Computed values

We ran DFT (r2SCAN) on a neutral native lanthanum interstitial (Laᵢ) in La₃IrPd₂Sn₃ (No. 189) (27 atoms/cell) and found that its maximum host-atom displacement Δr_max is 1.454 angstrom.
When a neutral native germanium interstitial (Geᵢ) in La₈Ge₅Sn (No. 82) (28 atoms/cell) is calculated with DFT (r2SCAN), the maximum host-atom displacement Δr_max is 0.542 angstrom.
When a neutral hydrogen interstitial (Hᵢ) in NaAg₂BiBr₆ (No. 146) (30 atoms/cell) is calculated with DFT (r2SCAN), the maximum host-atom displacement Δr_max is 1.909 angstrom.
When a neutral He interstitial in PuRhGa (P31m) (27-atom cell) is calculated with DFT (PBEsol) (remark: not the ground state), the maximum host-atom displacement Δr_max is 0.327 angstrom.
We ran DFT (r2SCAN) on a neutral native barium interstitial (Baᵢ) in Ba₃CaTe₄ (No. 13) (32 atoms/cell) and found that its maximum host-atom displacement Δr_max is 2.964 angstrom.
We ran DFT (r2SCAN) on a neutral oxygen interstitial (Oᵢ) in Ti₃Si (No. 223) (32 atoms/cell) and found that its maximum host-atom displacement Δr_max is 0.141 angstrom.
When a neutral hydrogen interstitial (Hᵢ) in Y₂MnSnO₆ (No. 146) (40 atoms/cell) is calculated with DFT (r2SCAN), the maximum host-atom displacement Δr_max is 0.739 angstrom.
We ran DFT (r2SCAN) on a neutral hydrogen interstitial (Hᵢ) in Ti₂Si (No. 157) (27 atoms/cell) and found that its maximum host-atom displacement Δr_max is 0.075 angstrom.
We ran DFT (r2SCAN) on a neutral strontium antisite on the platinum site (Sr_Pt) (12-fold site) in SrPt₃P (No. 6) (30 atoms/cell) and found that its maximum host-atom displacement Δr_max is 0.269 angstrom.
When a neutral hydrogen interstitial (Hᵢ) in RbYIn₂Cl₆ (No. 146) (30 atoms/cell) is calculated with DFT (PBEsol), the maximum host-atom displacement Δr_max is 1.238 angstrom.
When a neutral nickel antisite on the aluminum site (Ni_Al) (site 1 of 6) in Ta₂NbNi₃Al₆ (No. 8) (36 atoms/cell) is calculated with DFT (r2SCAN), the maximum host-atom displacement Δr_max is 0.143 angstrom.
When a neutral native yttrium interstitial (Yᵢ) in Y₃Pd₂ (No. 127) (30 atoms/cell) is calculated with DFT (r2SCAN) (remark: doubtful: a label or description may not fit the structure that was computed), the maximum host-atom displacement Δr_max is 2.569 angstrom.